Q: What does DFT-PBEsol give for tetragonal AlAg$_{2}$F$_{5}$ in P4/mmm, tetragonal?
A: The volume is 13.8 Å³ per atom.